GGA-PBEsol predicts that Si7C [P-43m] (+0.8% isotropic strain within the (111) plane) has a calculated band gap of 0.0 eV.